Calculated properties

With r²SCAN on HSE06 geometries, we obtain for Fe$_\text{Ga}$-Zn$_\text{Ga}$ in alpha-gallium mononitride (charge 0, spin 2, about C1 symmetry, nucleus: Ga with 4 N at 1.94 to 1.96 Å, 3.2 Å from the atom with the most spin) a ⁶⁹Ga quadrupole coupling constant of 7.76 MHz and a net spin within the atom's Voronoi cell of 0.017 electrons. Calculations on the Sr$_\text{Ga}$ defect in beta-gallium sesquioxide in #12 (charge +1, spin 1, on the Ga site with 6 O at a mean 2.00 Å, about Cs symmetry, nucleus: Ga with 6 O at 1.93 to 2.08 Å, 4.11 Å from the atom with the most spin, mean of 2 alike) with DFT-HSE06 (remark: a lower, rearranged state exists) yield a ⁶⁹Ga quadrupole coupling constant of 18.8 MHz, a η of 0.36, a net spin within the atom's Voronoi cell of 0.001 electrons, a s contribution to the site's PAW-sphere spin magnetisation of -0.002 electrons and a N$_{d}$↑ − N$_{d}$↓ in the atom's PAW sphere of 0.003 electrons.